Computed values

1. Si adatom on free-standing monolayer 2H-MoSe2: r²SCAN+rVV10 (remark: the same atoms are lower as another defect; not checked against measurements) binding energy of the free neutral atom to the sheet (positive if bound) 1.35 eV
2. Ge adatom on free-standing monolayer 2H-WS2: HSE06 hybrid DFT (remark: not checked against measurements) binding energy of the free neutral atom to the sheet (positive if bound) 0.77 eV